Simulation summary

Task: estimate the PBEsol result for LiCu2Sn (P63/mmc).
Answer: density 7.13 g/cm³, energy above competing phases 2 meV/atom and states at Fermi level 0.22 per eV per atom

Q: What does r2SCAN+rVV10 give for Cd8Zn23AuTe32 (P-42m)?
A: The bulk modulus is 50 GPa.

Task: estimate the r2SCAN+rVV10 result for the (01-1) potassium plumbite surface (P-1).
Answer: ionization energy 3.61 eV

Task: estimate the r2SCAN+rVV10 result for fergusonite LuNbO4 (C2/c).
Answer: computed band gap 4.05 eV

Q: What does r2SCAN+rVV10 give for the (102) Ag2CuSbSe4 surface (I-42m)?
A: The work function is 5.54 eV.

Task: estimate the r²SCAN result for the (010) Cu2HgIn2S5 surface (C2221).
Answer: ionization energy 4.83 eV

Task: estimate the r²SCAN result for SrSe3 (P-421m).
Answer: shear modulus 22 GPa and Young's modulus 55 GPa

Task: estimate the r²SCAN result for the (010) Sn4Se3S surface (Pmn21).
Answer: surface energy 0.07 J/m²

Task: estimate the r²SCAN result for the (101) Y2AlH2 surface (I4/mmm).
Answer: work function 3.45 eV

Q: What does the single-layer tool (HSE06, on r2SCAN+D4's structure) give for beta-As2Te3 (R-3m)?
A: The band gap of a free layer in HSE06 is 0.94 eV.

Q: What does r²SCAN give for a neutral Zn vacancy in AgZn2InTe4 (I-42m)?
A: The change of the net moment by a vacancy is 0.00 μB.

Q: What does r²SCAN give for Hf36Si17C18Sb (P-6m2)?
A: The magnetic moment is 0.00 μB per atom.

Task: estimate the HSE06+D3 result for SrGeSe2 (P21/c).
Answer: computed least direct gap 2.18 eV, computed band gap with spin-orbit coupling 2.17 eV, density 5.10 g/cm³ and energy above competing phases 50 meV/atom

Task: estimate the r2SCAN+rVV10 result for an aluminum interstitial defect (Al_i) in In2AsP (P-4m2).
Answer: change of the cell's net moment with one Al atom added 0.00 μB

Q: What does r²SCAN give for CaTi4N6 (C2/m)?
A: The magnetic moment is 0.00 μB per atom.

Task: estimate the r²SCAN result for Ba2GeAs2 (P21/c).
Answer: density 5.19 g/cm³, energy above competing phases -16 meV/atom and cohesive energy 3.84 eV/atom